Ti4Cu in I4/mmm by DFT-PBEsol => ΔHf 0.0 eV/atom
KNa₂H₃ in No. 71 by DFT-HSE06 => calculated band gap Eg 4.0 eV
K₂PbSTe in No. 11, sheared by +3.6% between the [100] and [010] axes by AM05 => calculated band gap Eg 1.2 eV
Zn₃C in No. 166 by LDA (VWN) => calculated band gap Eg 0.0 eV
Al5As2Sb3 in I-4m2 by PET-OMAD-S+D3(BJ) (machine-learned potential) (remark: without LO-TO splitting) => maximum zone-center phonon frequency (no LO-TO splitting) 361 cm-1
Ca2Au2Ga in C2/m by DFT-PBEsol => mean density of states in a window of roughly ±0.4 eV centred on EF 0.484 states/eV per atom, largest normal-mode wavenumber at the simulation cell's Brillouin-zone center 204.4 cm-1
CdSb₂ in No. 98 by DFT (LDA) => mean density of states in a window of roughly ±0.2 eV centred on EF 0.138 states/eV per atom
Pt₅Al in No. 123 by MS1 => atomic volume 15 Å3/atom
BaAs in No. 189 by DFT-r2SCAN => hole effective mass (harmonic mean over directions) 0.759 m₀
ordered Ga₀.₇₅Al₀.₂₅As₀.₅Sb₀.₅ in No. 160, ε_[11̄00] = -1%, uniaxial by GAM (remark: without LO-TO splitting) => maximum zone-center phonon frequency (no LO-TO splitting) 331 cm-1
Nb₅Ag in No. 65, ε_[100] = -3%, uniaxial by DFT-HSE06 => lowest optical phonon frequency at Γ (imaginary shown as negative) 102.4 cm-1
Al₅C₃N in No. 186, ε_[112̄0] = -1%, uniaxial by DFT-r2SCAN => mean transverse normal strain 0.213 %
Zn2GeSiN4 in I-42m by PET-OMat-S (machine-learned potential) => lowest optical phonon frequency at Γ (imaginary shown as negative) 175.8 cm-1, directionally averaged lattice thermal conductivity κL at 300 K 45.03 W/(m·K), κ_lat ⊥ c at 300 K 47.07 W/(m·K), lattice thermal conductivity κL along c at 300 K 40.95 W/(m·K), directionally averaged lattice thermal conductivity at 300 K without isotope scattering 50.52 W/(m·K)
Cu₂CdGeTe₄ in No. 121 by MS0 (remark: doubtful: the gap is so narrow that the bands may be crossed or inverted) => calculated band gap Eg 0.0 eV
MgSiSb₂ in No. 33 by r2SCANh => calculated direct gap Eg,dir 1.709 eV
Ba₂SrS₃ in No. 164 by DFT-PBEsol => static relative permittivity 14
ordered In₀.₂₅Al₀.₇₅Sb₀.₂₅As₀.₇₅ in No. 6 by optB88-vdW (remark: doubtful: it includes the strain energy of another functional's geometry) => ΔHf -0.4 eV/atom
Au₃Zn in No. 221 by DFT-r2SCAN => crystal density 16.35 g/cm^3, ⟨dNN⟩ 2.867 angstrom, cell length a 4.055 angstrom, avg. NN distance at the Zn site (12 neighbors) 2.867 angstrom
SrAgAsO₄ in No. 63 by DFT-r2SCAN => lowest optical phonon frequency at Γ (imaginary shown as negative) 32.26 cm-1
HgAsP in No. 160 by DFT-PBEsol => atomic volume 24 Å3/atom
ordered Ag₂Sn₀.₂₅Ge₀.₇₅ in No. 1 by SevenNet-l3i5 (machine-learned potential) => transverse elastic wave velocity in the polycrystal 0.863 km/s, Debye temperature from elastic constants 110.0 K
Nb4ZnC2P in P-6m2 by DFT-r2SCAN => room-temperature resistivity 32 μΩ cm
YCu₃AgZn₂ in No. 42 by DFT-r2SCAN => crystal density 8.006 g/cm^3, ⟨dNN⟩ 2.538 angstrom, cell length a 5.024 angstrom, cell length b 9.393 angstrom, cell parameter along the c axis 9.110 angstrom, mean Cu–neighbor distance (11 nearest neighbors) 2.742 angstrom
WVS₃Se in No. 156 by rVV10 => atomic volume 19 Å3/atom
In2Ga2NSb3 in P3m1 by DFT (LDA) => atomic volume 26 Å3/atom
Li₂ScGaSe₄ in No. 82 by DFT-HSE06 => calculated direct gap Eg,dir 3.440 eV, hole effective mass (harmonic mean over directions) 1.346 m₀
Mg2TiO4 in C2/m, on the lattice of Mg2HfO4 by LDA+U => calculated band gap Eg 2.9 eV
RuPdSi₂ in No. 225 by MACE-MPA-0 (machine-learned potential) (remark: without LO-TO splitting) => maximum zone-center phonon frequency (no LO-TO splitting) 251 cm-1
In2Ga4AsN3Sb2 in P1 by DFT-HSE06 => mean density of states in a window of roughly ±0.4 eV centred on EF 0.053 states/eV per atom
RhSn₂ in No. 140, (110) biaxial strain, ε = +3% by HSE12s => mean density of states in a window of roughly ±0.2 eV centred on EF 0.322 states/eV per atom, E_strain 23.33 meV atom⁻¹, average in-plane stress (tensile positive) 6.012 GPa
3R-molybdenum(IV) sulfide in No. 160, sheared by +1.2% between the [11̄00] and [0001] axes by HSE06+D3 => calculated band gap Eg 1.6 eV
WAu₃ in No. 194 by DFT (LDA) => ΔHf 0.5 eV/atom